Simulation summary

* gallium nitride (GaN), Ge replacing N (Ge_N), charge -1, atom: N with 4 Ga at 1.91 to 1.97 Å, 3.3 Å from the defect: PBEsol ΔSCF on r²SCAN geometries (remark: such values missed their lab check) core-level N 1s binding-energy shift (relative to the perfect crystal) -0.56 eV
* aluminum nitride (AlN), Ru replacing Al (Ru_Al), charge +1, atom: N with 3 Al at 1.91 to 1.92 Å and 1 Ru at 1.95 Å, 1.9 Å from the defect: HSE06 ΔSCF on r²SCAN geometries (remark: such values missed their lab check) core-level N 1s binding-energy shift (relative to the perfect crystal) 1.04 eV
* epitaxial Al₀.₂₅Ga₀.₇₅N constrained to the in-plane lattice of its GaN(0001) substrate, N atom (bonded to 1 Al at 1.91 Å and 3 Ga at 1.95 to 1.96 Å; 3.9 Å from the defect's centre; 3.5 Å into the Al0.25Ga0.75N from the interface at the Ga face (0001) of GaN) at interstitial H (charge -1; 2.3 Å into the Al0.25Ga0.75N from the interface at the Ga face (0001) of GaN) in a stack: r²SCAN ΔSCF on HSE06 geometries (remark: atoms' shifts narrowly missed their lab check; one small model of the interface; the alloy is an ordered stand-in; includes this model's interface dipole) core-level N 1s binding-energy shift (relative to the mean line inside the GaN without the defect) -0.35 eV
* NH₂- and NH-covered beta-phase Si₃N₄(0001) (6.0 and 6.0 per nm², respectively), N atom (in Cl4H5HfN3Ta; bonded to 2 H and Hf; accepting an H bond from N) of the adsorbed product of the step Hf-N-H* + TaCl5 → Hf-N-TaCl4* + HCl (earlier: HfCl4 binds at N-H and loses Cl as HCl, then NH3 replaces the grafted group's Cl with NH2, releasing HCl (three times)), surface coverage 0.67 nm⁻²: r²SCAN ΔSCF on r²SCAN+rVV10 geometries (remark: not checked against measurements; the product may have lower forms) core-level N 1s binding-energy shift (relative to N bonded to 3 H in gaseous NH3) -4.54 eV, initial-state part of the N 1s shift (relative to N bonded to 3 H in gaseous NH3) -1.72 eV, final-state (screening) part of the N 1s shift (relative to N bonded to 3 H in gaseous NH3) -2.82 eV
* Ru(0001), with a full layer of H in fcc hollows, N atom (bonded to 2 H and C, and to Ru of the surface) of intact adsorbed BuNH2, coverage 0.99 per nm²: RPBE ΔSCF on r²SCAN+rVV10 geometries (remark: not checked against measurements) core-level N 1s binding-energy shift (relative to N bonded to 2 H and C in gaseous BuNH2, after adding the adsorbate-free surface's work function) -0.52 eV
* clean α-Al₂O₃(0001), N atom (bonded to 2 C and Si, and to Al of the surface) of intact adsorbed SiMe3(NMe2), surface coverage 0.73 nm⁻²: r²SCAN ΔSCF on r²SCAN+rVV10 geometries (remark: not checked against measurements) core-level N 1s binding-energy shift (relative to N bonded to 2 C and Si in gaseous SiMe3(NMe2)) 1.17 eV, initial-state part of the N 1s shift (relative to N bonded to 2 C and Si in gaseous SiMe3(NMe2)) 2.17 eV, final-state (screening) part of the N 1s shift (relative to N bonded to 2 C and Si in gaseous SiMe3(NMe2)) -1.00 eV
* bare Ir(111), N atom (bonded to 2 C and Sn; one of 2 alike) of intact adsorbed Sn(NMe2)4, coverage 0.98 per nm²: PBEsol ΔSCF on r²SCAN+rVV10 geometries (remark: not checked against measurements; partly dissociated, with a bond stretched by over 18%; at best metastable, as a reacted form is lower) core-level N 1s binding-energy shift (relative to N bonded to 2 C and Sn in gaseous Sn(NMe2)4, after adding the adsorbate-free surface's work function) -0.67 eV
* germanium (Ge), O–N defect pair (Oᵢ–N_Ge), at the measured lattice, charge -1, atom: N with 3 Ge at 1.90 to 1.95 Å, part of the defect: HSE06 ΔSCF on r²SCAN geometries (remark: such values missed their lab check; one k-point can split like atoms by about 0.3 eV) core-level N 1s binding-energy shift (relative to N on Ge's site at charge -1) -0.09 eV
* bare Mo(110), N atom (in C6H14N; bonded to 2 C, and to 2 Mo of the surface) of the adsorbed product of the step SiH3(NiPr2) → SiH3* + NiPr2*, coverage 0.89 per nm²: PBEsol ΔSCF on r²SCAN+rVV10 geometries (remark: not checked against measurements; the product may have lower forms) core-level N 1s binding-energy shift (relative to N bonded to 2 C and Si in gaseous SiH3(NiPr2), after adding the adsorbate-free surface's work function) -0.72 eV
* amorphous SiO₂ with a surface OH density of 4.1 nm⁻², N atom (bonded to 2 C and Hf, and to Si of the surface) of intact adsorbed Hf(NEtMe)4, surface coverage 0.69 nm⁻²: PBEsol ΔSCF on r²SCAN+rVV10 geometries (remark: not checked against measurements; one small patch, and a learned potential made the glass; the surface is metastable, as it has a lower form; at best metastable, as a reacted form is lower) core-level N 1s binding-energy shift (relative to N bonded to 2 C and Hf in gaseous Hf(NEtMe)4) 1.62 eV
* Si3N4 on Si(001), N atom (bonded to 3 Si at 1.71 to 1.76 Å; 2.6 Å from the defect's centre; 0.1 Å into the amorphous Si3N4 from the interface) at an N dangling bond (backed by two Si) with O in place of the N (charge 0; 0.6 Å into the amorphous Si3N4 from the interface) in a stack: r²SCAN ΔSCF on HSE06 geometries (remark: atoms' shifts narrowly missed their lab check; one small model of the interface) core-level N 1s binding-energy shift (relative to the same atom without the defect) -0.22 eV
* bare, unpassivated amorphous InGaZnO₄, N atom (bonded to 2 C and Si) of intact adsorbed SiH(NMe2)3, surface coverage 0.86 nm⁻²: PBEsol ΔSCF on r²SCAN+rVV10 geometries (remark: not checked against measurements; one small patch, and a learned potential made the glass; at best metastable, as a reacted form is lower; a bond of the surface opens) core-level N 1s binding-energy shift (relative to N bonded to 2 C and Si in gaseous SiH(NMe2)3) 0.33 eV
* monoclinic ZrO₂(1̄11) hydroxylated to 4.5 bridged OH groups/nm², N atom (in C9H24N3Zr; bonded to 2 C and Zr, and to Zr of the surface; one of 2 alike) of the adsorbed product of the step O-H* + Zr(NEtMe)4 → O-Zr(NEtMe)3* + HNEtMe, surface coverage 0.75 nm⁻²: HSE06 ΔSCF on r²SCAN+rVV10 geometries (remark: not checked against measurements; the product may have lower forms) core-level N 1s binding-energy shift (relative to N bonded to 2 C and Zr in gaseous Zr(NEtMe)4) -0.14 eV
* hydroxylated m-HfO₂(1̄11) slab with 2.3 singly coordinated and 2.3 bridge-bonded OH groups per nm² of surface, N atom (in C4H12HfN2; bonded to 2 C and Hf, and to Hf of the surface) of the adsorbed product of the step O-H* + O-Hf(NMe2)3* → (O)2Hf(NMe2)2* + HNMe2 (earlier: Hf(NMe2)4 binds at O-H and loses NMe2 as HNMe2), surface coverage 0.76 nm⁻²: HSE06 ΔSCF on r²SCAN+rVV10 geometries (remark: not checked against measurements; the product may have lower forms) core-level N 1s binding-energy shift (relative to N bonded to 2 C and Hf in gaseous Hf(NMe2)4) 0.14 eV
* clean Cu(111), N atom (bonded to 2 H and N, and to Cu of the surface) of intact adsorbed MeNHNH2, surface coverage 1.14 nm⁻²: r²SCAN ΔSCF on r²SCAN+rVV10 geometries (remark: not checked against measurements) core-level N 1s binding-energy shift (relative to N bonded to 2 H and N in gaseous MeNHNH2, after adding the adsorbate-free surface's work function) 0.05 eV, initial-state part of the N 1s shift (relative to N bonded to 2 H and N in gaseous MeNHNH2, after adding the adsorbate-free surface's work function) 3.19 eV, final-state (screening) part of the N 1s shift (relative to N bonded to 2 H and N in gaseous MeNHNH2, after adding the adsorbate-free surface's work function) -3.14 eV
* SiO₂ with an underlying Si₃N₄ layer, N atom (bonded to 3 Si at 1.70 to 1.71 Å; 3.3 Å from the defect's centre; 5.6 Å into the amorphous Si3N4 from the interface) at a Si dangling bond (backed by three N) (charge -1; 6.9 Å into the amorphous Si3N4 from the interface) in a stack: HSE06 ΔSCF (remark: atoms' shifts narrowly missed their lab check; one small model of the interface) core-level N 1s binding-energy shift (relative to the same atom without the defect) -0.64 eV
* TiN(111), with a full layer of O in the places of the next N, and H on one O in three, N atom (bonded to O, and to 3 Ti of the surface) of intact adsorbed NO, coverage 1.08 per nm²: RPBE ΔSCF on r²SCAN+rVV10 geometries (remark: not checked against measurements; an idealized termination; a bond of the surface opens) core-level N 1s binding-energy shift (relative to N bonded to 3 H in gaseous NH3, after adding the adsorbate-free surface's work function) -4.62 eV
* bare C54-TiSi2(001), N atom (bonded to C and N, and to Ti of the surface) of intact adsorbed benzotriazole, coverage 0.64 per nm²: PBEsol ΔSCF on r²SCAN+rVV10 geometries (remark: not checked against measurements; the thin slab distorts; the surface is metastable, as it has a lower form) core-level N 1s binding-energy shift (relative to N bonded to N and C in gaseous benzotriazole, after adding the adsorbate-free surface's work function) -2.20 eV
* Si4O5N2 on Si(001), N atom (bonded to 3 Si at 1.69 to 1.72 Å; 4.9 Å from the defect's centre; 1.9 Å into the amorphous Si4O5N2 from the interface) at interstitial H (charge -1; 1.4 Å into the Si from the interface) in a stack: r²SCAN ΔSCF on HSE06 geometries (remark: atoms' shifts narrowly missed their lab check; one small model of the interface) core-level N 1s binding-energy shift (relative to the mean line inside the amorphous Si4O5N2 without the defect) -1.17 eV
* m-phase HfO₂(010) film between TiN(001) contacts with 3.7 added oxygen atoms per square nanometer, N atom (bonded to 5 Ti at 2.08 to 2.17 Å and 1 Al at 2.28 Å; bonded to the added Al; 2.1 Å into the electrode from the electrode's outer plane) at Al on Ti's site (in the electrode's outer plane) in a stack: LAK ΔSCF on r²SCAN geometries (remark: atoms' shifts narrowly missed their lab check; one small model of the interface) core-level N 1s binding-energy shift (relative to the same atom without the defect) -0.32 eV
* TaN(001)/a-Al₂O₃/TaN(001) stack with 4.8 extra O atoms per nm², N atom (bonded to 1 Al at 1.83 Å and 4 Ta at 2.13 to 2.16 Å; bonded to the added Al; 1.5 Å into the electrode from the electrode's outer plane) at Al on Ta's site (0.3 Å outside the electrode's outer plane) in a stack: r²SCAN ΔSCF (remark: atoms' shifts narrowly missed their lab check; one small model of the interface; the stack has a lower, rebuilt form) core-level N 1s binding-energy shift (relative to the same atom without the defect) -1.11 eV
* h-boron nitride (P6₃/mmc), Al replacing B (Al_B), at the measured lattice, charge 0, atom: N with 3 B at 1.50 Å and 1 Al at 2.09 Å, 2.1 Å from the defect: HSE06 ΔSCF on r²SCAN geometries (remark: such values missed their lab check) core-level N 1s binding-energy shift (relative to the perfect crystal) 1.36 eV
* Si₃N₄ on polar-face Al₀.₂₅Ga₀.₇₅N, N atom (bonded to 2 Si at 1.70 to 1.72 Å and 1 Al at 1.85 Å; 1.0 Å into the amorphous Si3N4 from the interface at the metal face (0001) of Al0.25Ga0.75N) in a stack: HSE06 ΔSCF (remark: atoms' shifts narrowly missed their lab check; one small model of the interface; includes this model's interface dipole) core-level N 1s binding-energy shift (relative to the mean line inside the Al0.25Ga0.75N) -0.14 eV
* bare (100)-oriented silicon surface with asymmetric dimers in a primitive (2×2) pattern, N atom (bonded to O and N, and to Si of the surface) of intact adsorbed N2O, surface coverage 0.85 nm⁻²: r²SCAN ΔSCF on r²SCAN+rVV10 geometries (remark: not checked against measurements; at best metastable, as a reacted form is lower; less sure, as electrons probably drifted into a level that the hole pulls down) core-level N 1s binding-energy shift (relative to N bonded to N and O in gaseous N2O) -5.75 eV, final-state (screening) part of the N 1s shift (relative to N bonded to N and O in gaseous N2O) -4.33 eV